First-principles data

Within r2SCAN+rVV10, SnCd2F6 in Cmcm (remark: doubtful: it includes the strain energy of another functional's geometry) is found to have a ΔE_f of -2.46 eV atom⁻¹.